First-principles data

DFT-HSE06 predicts that MnCrAl intermetallic in No. 129 has a theoretical VBM–CBM gap of 0.00 eV.
DFT (LDA) predicts that NaAg₂BiCl₆ (sodium silver bismuth chloride) in No. 146 has a formation energy from the elements of -1.15 eV/atom.
DFT-r2SCAN predicts that ScInAl₂N₄ (scandium indium aluminum nitride) in No. 166 (at 5 GPa) has a lowest Γ-point phonon frequency excluding acoustic modes (imaginary reported as negative) of 125.0 cm^-1 and a lattice contribution to the thermal conductivity normal to the c axis at 300 K of 16.66 W/m·K.
SCAN+rVV10 predicts that Ba2CdO3 in Immm has a formation energy from the elements of -2.29 eV/atom.
HSE06+D3 predicts that RhBr3 in C2/m (at 4 GPa) has a cell volume per atom of 23.2 Å³ per atom.
rev-vdW-DF2 gives MgCd₂Ir₂Ag intermetallic in No. 107 (remark: doubtful: it includes the strain energy of another functional's geometry) an energy relative to the composition-weighted average of Mg₃Ir₂Ag and Cd₃Ir₂Ag in their P4/mmm forms of -2.163 meV/atom.
DFT-r2SCAN predicts that Cs2CaH2F2 in I4/mmm (at 1 GPa) (remark: without LO-TO splitting) has a highest Γ-point phonon frequency of 976 cm^-1.
TM gives PbZn₃S₄ (lead zinc sulfide) in No. 215 an electron band mass of 0.36 m₀.
r2SCAN+rVV10 predicts that Ti4STe7 in P3m1 has a cell volume per atom of 26.8 Å³ per atom.
DFT-r2SCAN gives Ir₅ZnAl₄ intermetallic in No. 123 an electronic DOS in a window of about ±0.2 eV centered on the Fermi energy of 0.116 states/eV per atom.
DFT-PBEsol predicts that In3NAs2 in P3m1 (+3% uniaxial strain along [0001], other dimensions held) (remark: doubtful) has a bulk resistivity at room temperature of 84.0 uOhm cm.
DFT-r2SCAN gives Ga₆N₅P in No. 157 an electron band mass of 0.17 m₀.
DFT-HSE06 predicts that CdS₂Se₂Zn₃ in No. 160 has a lowest Γ-point phonon frequency excluding acoustic modes (imaginary reported as negative) of 37.66 cm^-1.
DFT-HSE06 predicts that Al₂As₃In₂Sb in No. 8 has a formation energy from the elements of -0.41 eV/atom.
GFN1-xTB (tight binding) predicts that AlAs₃Ga₃N in No. 25 (remark: without LO-TO splitting) has a highest Γ-point phonon frequency of 380 cm^-1.
DFT-HSE06 gives As₂In₄PSb in No. 82 a theoretical VBM–CBM gap of 0.44 eV.